DFT results

Task: estimate the HSE06 result for ThCu2Ba2Te5 [C2/m].
Answer: computed energy band gap 0.71 eV